DFT results

r2SCAN+rVV10 predicts that P on the Se site (P_Se) (6-fold site) in GeSb2Se2Te2 [R3m] (1 of 8 replaced) has a lattice constant a of 4.079 Å, an average distance from the impurity site to the 6 nearest atoms of 2.880 Å and a ΔV_atom/V_atom of -1.696 %.
DFT (r2SCAN) gives As substituting for Si (next to 3 C) in Si3C [R3m] (1 in 21) a lattice constant a of 3.469 Å, a lattice parameter c of 17.38 Å, an average distance from the impurity site to the 3 nearest atoms of 2.418 Å and a ΔV_atom/V_atom of 2.902 %.